crystal, space group, functional, result
Cu21IrRh6Mg14(111) surface, P-1, r2SCAN meta-GGA, adsorption energy of whole CH4 in r2SCAN -0.12 eV
ZnCdPb2Br8, I-4, r²SCAN+rVV10, formation energy -1.01 eV/atom
Na2SeS(10-11) surface, P-6m2, r²SCAN+rVV10, surface energy 0.46 J/m2
Ir8Nb, I4/mmm, r2SCAN meta-GGA, shear modulus 216 GPa; Young's modulus 539 GPa